Computed values

We ran PET-MAD-S 1.6+D3(BJ) (machine-learned potential) on W4S3Se5 in P3m1, no. 156 (biaxial ε∥ = +1%, (0001) plane) and found that its energy relative to the unstrained structure is 3.270 meV per atom and its average in-plane stress (tensile positive) is 2.596 GPa.
We ran PET-OMat-S (machine-learned potential) on Co2Ni2GeSi3 in Pm, no. 6 (biaxially strained by +2.4% in the (001) plane, cell otherwise fixed) and found that its energy relative to the unstrained structure is 16.42 meV per atom and its average in-plane stress (tensile positive) is 8.415 GPa.
When rutile GeO2 in P42/mnm (-1.5% biaxial strain in the (001) plane) is calculated with PET-OMAD-S (machine-learned potential), the energy relative to the unstrained structure is 5.071 meV per atom and the average in-plane stress (tensile positive) is -5.951 GPa.
When β-LiPb in Pm-3m (-1.2% uniaxial strain along [110]) is calculated with PET-MAD-S 1.6 (machine-learned potential), the energy relative to the unstrained structure is 0.296 meV per atom and the uniaxial stress (+ tensile, − compressive) is -0.356 GPa.
We ran PET-OMAD-S+D3(BJ) (machine-learned potential) on InGaSSe in P-6m2, no. 187 (biaxially strained by +1.5% in the (0001) plane, cell otherwise fixed) and found that its energy relative to the unstrained structure is 3.672 meV per atom and its average in-plane stress (tensile positive) is 1.601 GPa.
When In3GaSe4 in P3m1 (-3% biaxial strain in the (0001) plane, other dimensions held) is calculated with PBE+D3(BJ), the energy relative to the unstrained structure is 15.35 meV per atom and the average in-plane stress (tensile positive) is -3.050 GPa.
We ran Stillinger-Weber (force field) on Zn4S3Se in Pm, no. 6 (ε_[001] = -0.75%, uniaxial) and found that its energy relative to the unstrained structure is 0.318 meV per atom and its uniaxial stress (+ tensile, − compressive) is -0.631 GPa.
We ran PBE+D3(BJ) on Hf2ZrSe5Te in Cm, no. 8 (biaxial ε∥ = +3%, (100) plane) and found that its energy relative to the unstrained structure is 7.962 meV per atom and its average in-plane stress (tensile positive) is 1.670 GPa.
When SnGeO4 in Cmmm, no. 65 ([100], [001] shear strain component = +2.25%) is calculated with PBE, the energy relative to the unstrained structure is 2.211 meV per atom and the shear stress component is 2.714 GPa.
When scheelite ThGeO4 (biaxial ε∥ = +1.5%, (001) plane) is calculated with LDA, the energy relative to the unstrained structure is 5.260 meV per atom and the average in-plane stress (tensile positive) is 4.641 GPa.
When Ti8N5 in P-4m2 (+0.75% biaxial strain in the (100) plane) is calculated with PET-MAD-S 1.6 (machine-learned potential), the energy relative to the unstrained structure is 1.699 meV per atom and the average in-plane stress (tensile positive) is 3.141 GPa.
We ran PBEsol on antifluorite Li2O (biaxial ε∥ = +1.2%, (110) plane) and found that its energy relative to the unstrained structure is 0.996 meV per atom and its average in-plane stress (tensile positive) is 2.238 GPa.
When MgScGaSnN4 in Pm, no. 6 (biaxial ε∥ = +3.6%, (100) plane) is calculated with PBE, the energy relative to the unstrained structure is 23.71 meV per atom and the average in-plane stress (tensile positive) is 7.180 GPa.
When TiMoS2Se2 in P3m1 (+1% uniaxial strain along [11-20]) is calculated with PBE+D3(BJ), the energy relative to the unstrained structure is 0.807 meV per atom and the uniaxial stress (+ tensile, − compressive) is 1.460 GPa.
When SrCa3Zn2N4 in Amm2, no. 38 (biaxial ε∥ = +1.5%, (001) plane) is calculated with SevenNet-0 (machine-learned potential), the energy relative to the unstrained structure is 2.901 meV per atom and the average in-plane stress (tensile positive) is 1.759 GPa.
We ran revPBE on LaH3 in Fm-3m (+1% uniaxial strain along [110], other dimensions held) and found that its energy relative to the unstrained structure is 0.535 meV per atom and its uniaxial stress (+ tensile, − compressive) is 1.533 GPa.